Calculated properties

Q: What does r2SCAN+rVV10 give for the (100) face of Ni<sub>5</sub>O<sub>8</sub> (space group C2/m, monoclinic) (film thickness 4.5 Å) (remark: not the ground state)?
A: The surface energy per unit area is 0.96 J m-2.

Q: What does HSE12s give for D022 NbAl3 (space group I4/mmm)?
A: The near-Fermi-level density of states (DOS, window half-width ≈ 0.4 eV) is 0.127 states/eV per atom.

Q: What does r2SCAN give for the (10-10) face of Mo<sub>2</sub>PtC (space group P-3m1, trigonal) (film thickness 10.0 Å)?
A: The work function Φ is 4.17 eV.

Task: estimate the PBEsol result for Sb<sub>S</sub> (next to 3 Cd and 1 Mg) in MgCdSSe (space group P3m1, trigonal) (1 of 8 replaced).
Answer: energy of substitution 2.85 eV

Q: What does HSEsol give for Zn<sub>Mg</sub> (site 1 of 5) in Mg<sub>12</sub>In<sub>3</sub>Bi (space group P4/mmm, tetragonal) (1 of 24 replaced) (remark: doubtful)?
A: The near-Fermi-level density of states (DOS, window half-width ≈ 0.4 eV) is 0.323 states/eV per atom.

Q: What does r2SCAN+rVV10 give for As<sub>Si</sub> in orthorhombic inverse perovskite Sr<sub>3</sub>SiO (1 of 8 replaced) (remark: doubtful)?
A: The net spin magnetic moment per cell is 0.493 μ_B and the maximum site-projected spin moment is 0.008 μ_B.

Task: estimate the r2SCAN+SOC result for the (010) face of Y<sub>3</sub>Si (space group Pnma, orthorhombic) (film thickness 13.6 Å).
Answer: near-Fermi-level density of states (DOS, window half-width ≈ 0.2 eV) 1.078 states/eV per atom

Task: estimate the HSE06 result for Ta<sub>Mo</sub> (q = 0) (next to 4 Mo and 4 Ta) in TaNbMo<sub>2</sub> (space group Pmmm, orthorhombic) (32-atom supercell, referenced to the pure elements) (remark: doubtful: it includes the strain energy of another functional's geometry).
Answer: defect formation enthalpy ΔH<sub>f</sub> 0.05 eV

Task: estimate the r2SCAN result for V<sub>In</sub> (q = 0) in Ba<sub>9</sub>In<sub>4</sub> (space group P-1, triclinic) (in the indium-rich limit, using a cell of 26 atoms).
Answer: defect formation enthalpy ΔH<sub>f</sub> 1.38 eV

Q: What does HSEsol give for the (100) face of CaSbO<sub>4</sub> (space group P-1, triclinic) (film thickness 15.4 Å)?
A: The calculated energy band gap is 3.97 eV.

Q: What does PET-MAD-S 1.6 (machine-learned potential) give for ZrTa<sub>5</sub>C<sub>6</sub> (space group Cmmm, orthorhombic) (remark: without LO-TO splitting)?
A: The highest optical phonon frequency at Γ is 635 cm⁻¹.

Task: estimate the AM05 result for Ta<sub>4</sub>Mo<sub>2</sub>ZnGa<sub>3</sub> (space group Amm2, orthorhombic) (remark: doubtful: it includes the strain energy of another functional's geometry).
Answer: ΔE<sub>f</sub> -0.18 eV atom⁻¹

Q: What does r2SCAN give for the (110) face of Ni<sub>3</sub>In<sub>4</sub> (space group C2/m, monoclinic) (film thickness 3.9 Å) (remark: doubtful)?
A: The near-Fermi-level density of states (DOS, window half-width ≈ 0.2 eV) is 0.576 states/eV per atom.

Task: estimate the r2SCAN result for NbVW2 (space group F-43m).
Answer: near-Fermi-level density of states (DOS, window half-width ≈ 0.4 eV) 0.855 states/eV per atom

Task: estimate the PBEsol result for the (100) face of TiMo<sub>2</sub>Al<sub>2</sub> (space group P4/mbm, tetragonal) (film thickness 10.1 Å).
Answer: near-Fermi-level density of states (DOS, window half-width ≈ 0.2 eV) 0.728 states/eV per atom

Task: estimate the LDA result for the (100) face of TiWCu (space group P4/nmm, tetragonal) (film thickness 7.8 Å).
Answer: work function Φ 4.15 eV